DFT results

Q: What does HISS give for Sn_Ga with added H near the a-Al2O3/a-InGa3Zn2O8 interface (at a depth of 0.7 Å in amorphous InGa3Zn2O8 from interface 1) (remark: one site in one model; includes a wider rearrangement of the stack; not checked against measurements)?
A: The energy released on binding a free H atom, with the Fermi level at the conduction-band minimum of amorphous InGa3Zn2O8 is 2.75 eV.

Task: estimate the HISS + transition-state theory with a kT/h prefactor result for an O vacancy near the interface of nitrided SiO2 on the polar faces of 4H-SiC (0.4 Å into the amorphous SiO2 from interface 1, the Si face, (0001), of 4H-SiC against nitrided SiO2, total charge 0, reaction: Si-Si + H2O → Si-OH + H-Si) (remark: one path at one site in one model; may include a change elsewhere in the stack; not checked against measurements).
Answer: log10 k_f (k_f in s⁻¹, ZPE-corrected) at 125 °C 0.7, log10 k_f (k_f in s⁻¹, ZPE-corrected) at 400 °C 5.9, common logarithm of the zero-point-corrected back-reaction rate in s⁻¹ at 125 °C -13.1 and common logarithm of the zero-point-corrected back-reaction rate in s⁻¹ at 400 °C -2.2